Computed values

transition-state theory on optB88-vdW//r2SCAN+rVV10 run on bare TiN(100), reaction SiH3(NSi2H6) → SiH3* + NSi2H6*, 1.16 nm² cell, gas at 10 Pa (remark: r2SCAN+rVV10 missed its lab check on sticking probabilities; from a constrained structure, not a true saddle; with estimated vibrations) finished: log10 of the rate constant of the reaction from the adsorbed state in s⁻¹ (250 °C) = 12.4
transition-state theory on rev-vdW-DF2//r2SCAN+rVV10 run on amorphous SiO2 film surface with an areal OH density of 4.1/nm², reaction O-[C5H10F3Si]* + MoO2Cl2 → O-MoOCl2(O[C5H10F3Si])* at a full inhibitor layer of (dimethylamino)dimethyl(3,3,3-trifluoropropyl)silane (bound by SiMe2(C2H4CF3)(NMe2) + H* → SiC5H10F3* + C2H7N; 2.1 per nm²), at a gas pressure of 10 Pa, in a 1.45 nm² simulation cell (remark: not checked against measurements; an unconfirmed saddle; one patch of a glass that a learned potential made; the slab has a lower form; with estimated vibrations) finished: log10 of the rate constant of the reaction from the adsorbed state in s⁻¹ (400 °C) = -2.8
transition-state theory on optB88-vdW//r2SCAN+rVV10 run on Cu (111), bare, reaction [C2H3O2]* + HfI4 → I* + [C2H3O2]HfI3* at a full inhibitor layer of acetic acid (bound by AcOH → C2H3O2* + ½ H2; 6.7 per nm²), less one molecule per cell,, at a gas pressure of 10 Pa, in a 1.48 nm² simulation cell (remark: not checked against measurements; from a constrained structure, not a true saddle; the top may be a constrained point on the way into the layer; with estimated vibrations) finished: log10 of the rate constant of the reaction from the adsorbed state in s⁻¹ (250 °C) = 4.8
transition-state theory on optB88-vdW//r2SCAN+rVV10 run on amorphous HfO2 film surface with an areal OH density of 6.7/nm², reaction Hf(NMe2)4 → HfC8H24N4(H)* (in which the surface's O-H bond parts, with what it took from the surface in brackets; Hf(NMe2)4 = tetrakis(dimethylamido)hafnium) at a full inhibitor layer of octylphosphonic acid (bound by OctPO3H2 + OH* → PC8H17O3* + H* + H2O; 5.0 per nm²), at a gas pressure of 10 Pa, in a 1.19 nm² simulation cell (remark: not checked against measurements; from a constrained structure, not a true saddle; one patch of a glass that a learned potential made; the reference layer relaxed to a lower form; with estimated vibrations) finished: log10 of the rate constant of the reaction from the adsorbed state in s⁻¹ (250 °C) = -92.1
transition-state theory on optB88-vdW//r2SCAN+rVV10 run on W (110), bare, reaction Ru(tmm)(CO)3 → Ru(tmm)(CO)2* + CO* (Ru(tmm)(CO)3 = tricarbonyl(trimethylenemethane)ruthenium) at a full inhibitor layer of butanethiol (bound by BuSH → C4H9S* + ½ H2; 6.1 per nm²), at a gas pressure of 10 Pa, in a 1.48 nm² simulation cell (remark: not checked against measurements; from a constrained structure, not a true saddle; the inhibitors move aside, over an unknown barrier; the top may be a constrained point on the way into the layer; with estimated vibrations) finished: log10 of the rate constant of the reaction from the adsorbed state in s⁻¹ (250 °C) = -48.7
transition-state theory on HSE06-D3(BJ)//r2SCAN+rVV10 run on native oxide of Co metal (wurtzite CoO(0001) model, 5.7 bridging OH groups per nm²), reaction Ru(tmm)(CO)3 → Ru(tmm)(CO)2* + CO (Ru(tmm)(CO)3 = tricarbonyl(trimethylenemethane)ruthenium) at a full inhibitor layer of (dimethylamino)trimethylsilane (bound by SiMe3(NMe2) + H* → SiC3H9* + C2H7N; 2.8 per nm²), less one molecule per cell,, at a gas pressure of 10 Pa, in a 1.40 nm² simulation cell (remark: not checked against measurements; with estimated vibrations) finished: log10 of the rate constant of the reaction from the adsorbed state in s⁻¹ (250 °C) = -5.2
transition-state theory on rev-vdW-DF2//r2SCAN+rVV10 run on Ru(0001) + (2×2)-O_hcp at θ = 1/4, reaction Hf(NMe2)4 → Hf(NMe2)3* + NMe2* (Hf(NMe2)4 = tetrakis(dimethylamido)hafnium), at a gas pressure of 10 Pa, in a 1.01 nm² simulation cell (remark: this method missed its lab check on sticking probabilities; an approximate top, which may be no true saddle; crowded by its periodic images; the saddle may be that of another motion) finished: log10 of the rate constant of the reaction from the adsorbed state in s⁻¹ (250 °C) = 11.1
transition-state theory on ωB97M-V//r2SCAN+rVV10 run on 2×1 reconstruction of Si(100) with one NH2 and one H coadsorbed on each dimer and NH2 at the same end of every dimer in a row, reaction Si-H* + Hf(MeCp)2Me(OMe) → Si-Hf(MeCp)2(OMe)* + CH4 (Hf(MeCp)2Me(OMe) = methoxo(methyl)bis(methylcyclopentadienyl)hafnium), at a gas pressure of 10 Pa, in a 1.18 nm² simulation cell (remark: r2SCAN+rVV10 missed its lab check on sticking probabilities; crowded by its periodic images; with estimated vibrations) finished: log10 of the rate constant of the reaction from the adsorbed state in s⁻¹ (250 °C) = -5.2
transition-state theory on ωB97M-V//r2SCAN+rVV10 run on a-Si3N4 with an areal density of 4.3 per nm² for NH2 and 4.3 per nm² for NH, reaction Ru(tmm)(CO)3 → Ru(tmm)(CO)2* + CO (Ru(tmm)(CO)3 = tricarbonyl(trimethylenemethane)ruthenium) at a full inhibitor layer of pinacolborane (bound by HBpin + H* → BC6H12O2* + H2; 1.7 per nm²), at a gas pressure of 10 Pa, in a 1.16 nm² simulation cell (remark: not checked against measurements; from a constrained structure, not a true saddle; its edge-sharing tetrahedra may be unusually reactive; one patch of a glass that a learned potential made; the constraint may raise the top; the slab has a lower form; with estimated vibrations) finished: log10 of the rate constant of the reaction from the adsorbed state in s⁻¹ (250 °C) = -13.7
transition-state theory on HSE06-D3(BJ)//r2SCAN+rVV10 run on amorphous Al2O3 film surface with an areal OH density of 7.2/nm², reaction MoCl5 → MoCl4* + Cl* at a full inhibitor layer of benzoic acid (bound by PhCOOH + OH* → C7H5O2* + H2O; 4.5 per nm²), less one molecule per cell,, at a gas pressure of 10 Pa, in a 1.11 nm² simulation cell (remark: not checked against measurements; from a constrained structure, not a true saddle; one patch of a glass that a learned potential made; the slab has a lower form; with estimated vibrations) finished: log10 of the rate constant of the reaction from the adsorbed state in s⁻¹ (400 °C) = 0.4
transition-state theory on rev-vdW-DF2//r2SCAN+rVV10 run on Rh (111), bare, reaction [C6H5N]H* + Ru(EtCp)2 → [C6H5N]Ru(EtCp)* + EtCpH (Ru(EtCp)2 = bis(ethylcyclopentadienyl)ruthenium) at a full inhibitor layer of aniline (bound by aniline → C6H6N* + ½ H2; 3.0 per nm²), at a gas pressure of 10 Pa, in a 0.99 nm² simulation cell (remark: not checked against measurements; crowded by its periodic images; its electronic state is in doubt; r2SCAN+rVV10's magnetism here may be an artefact; with estimated vibrations) finished: log10 of the rate constant of the reaction from the adsorbed state in s⁻¹ (250 °C) = -9.7
transition-state theory on rev-vdW-DF2//r2SCAN+rVV10 run on Mo (110), bare, reaction MoCl5 → MoCl4* + Cl* at a full inhibitor layer of (dimethylamino)dimethyl(3,3,3-trifluoropropyl)silane (bound by SiMe2(C2H4CF3)(NMe2) → SiC7H15NF3* + ½ H2; 2.0 per nm²), at a gas pressure of 10 Pa, in a 1.54 nm² simulation cell (remark: not checked against measurements; from a constrained structure, not a true saddle; the adsorbed precursor is ionized, so this holds only at about one per cell; the top may be a constrained point on the way into the layer; with estimated vibrations) finished: log10 of the rate constant of the reaction from the adsorbed state in s⁻¹ (400 °C) = 4.7